An O atom (bonded to 2 Hf at 1.99 to 2.21 Å and 2 Zr at 2.12 to 2.65 Å; 2.7 Å from the defect's centre; 4.0 Å into the orthorhombic Hf0.5Zr0.5O2 from the electrode's outer plane that the polarization points towards) at H on O's site (1.9 Å into the orthorhombic Hf0.5Zr0.5O2 from the electrode's outer plane that the polarization points towards) in a stack of orthorhombic Hf0.5Zr0.5O2 sandwiched between two TiN(111) electrodes with 5.6 extra O/nm² was studied in LAK ΔSCF on r²SCAN geometries (remark: atoms' shifts narrowly missed their lab check; one small model of the interface; the oxide has a head-to-head domain wall; the shift's zero is unsure by a few tenths of an eV), where its O 1s core-level binding-energy shift relative to the mean line 3 to 5.5 Å from the metal in the defect-free orthorhombic Hf0.5Zr0.5O2 equals -0.51 eV.

Within HISS, W on Hf's site near the interface of amorphous HfO2 on monolayer WSe2 (5.9 Å into the amorphous HfO2 from interface 1, at a site bonded to 7 O) (remark: one site in one model; the same calculation in HSE06 missed its lab check) is found to have a disproportionation energy U_eff for 2 D^q → D^(q+1) + D^(q−1), q = +1 of 0.41 eV.